{"compound": "ordered AlAs0.2Sb0.8", "space_group": "R3m", "method": "r²SCAN", "remark": "without LO-TO splitting", "maximum zone-center phonon frequency (no LO-TO splitting) [cm^-1]": 361}
{"compound": "CsBi2F7", "space_group": "Cmmm", "method": "SOGGA", "remark": "without LO-TO splitting", "maximum zone-center phonon frequency (no LO-TO splitting) [cm^-1]": 448}
{"compound": "CdSnSiO5", "space_group": "C2/c", "system": "at 8 GPa", "method": "HSE06", "remark": "without LO-TO splitting", "maximum zone-center phonon frequency (no LO-TO splitting) [cm^-1]": 1004}
{"compound": "NaRa2O6Br", "space_group": "Fm-3m", "system": "-1% (001) biaxial strain", "method": "PBEsol", "remark": "without LO-TO splitting", "maximum zone-center phonon frequency (no LO-TO splitting) [cm^-1]": 633}
{"compound": "ZnMoN2", "space_group": "P63/mmc", "system": "-1.5% biaxial strain in the (10-10) plane", "method": "PBEsol", "remark": "without LO-TO splitting", "maximum zone-center phonon frequency (no LO-TO splitting) [cm^-1]": 743}
{"compound": "SrPdTe", "space_group": "I4_1md", "method": "PET-OMAD-S (machine-learned potential)", "remark": "without LO-TO splitting", "maximum zone-center phonon frequency (no LO-TO splitting) [cm^-1]": 194}
{"compound": "BaPdF6", "space_group": "Fm-3m", "method": "SevenNet-l3i5 (machine-learned potential)", "remark": "without LO-TO splitting", "maximum zone-center phonon frequency (no LO-TO splitting) [cm^-1]": 632}
{"compound": "GaAl2B2P5", "space_group": "R3m", "method": "PBEsol", "remark": "without LO-TO splitting", "maximum zone-center phonon frequency (no LO-TO splitting) [cm^-1]": 749}
{"compound": "GaAl2P2As", "space_group": "P3m1", "method": "r²SCAN", "remark": "without LO-TO splitting", "maximum zone-center phonon frequency (no LO-TO splitting) [cm^-1]": 441}
{"compound": "Cs2SeI4", "space_group": "I4/mmm", "system": "+1.2% biaxial strain in the (001) plane", "method": "r2SCAN+D3(BJ)", "remark": "without LO-TO splitting", "maximum zone-center phonon frequency (no LO-TO splitting) [cm^-1]": 137}
{"compound": "AuSn2Sb", "space_group": "R-3m", "system": "+3% (0001) biaxial strain", "method": "AM05", "remark": "without LO-TO splitting", "maximum zone-center phonon frequency (no LO-TO splitting) [cm^-1]": 119}
{"compound": "WNb2Si2", "space_group": "P4/mbm", "method": "PBEsol", "remark": "without LO-TO splitting", "maximum zone-center phonon frequency (no LO-TO splitting) [cm^-1]": 476}